First-principles data

RbNa2Bi [Pmmn] by DFT-HSE06 (remark: doubtful: two programs disagree under PBEsol) → c-axis lattice parameter 7.731 angstrom